Calculations on a Zn atom (bonded to 4 O; 3.52 Å from the defect) at an O vacancy holding one H (charge +1; as H on metal; the missing O was bonded to 1 In and 3 Zn; nearest metals Zn at 1.9 Å, Zn at 2.3 Å, In at 2.6 Å, Zn at 2.9 Å and Ga at 3.2 Å) in non-crystalline InGaZnO4 formed by cooling at 270 kelvin per picosecond with DFT-r2SCAN (remark: such values missed their lab check; a learned potential made the glass; includes a lasting rearrangement of the glass) yield a C_Q(⁶⁷Zn) of -9.1 MHz and a quadrupolar asymmetry of 0.29.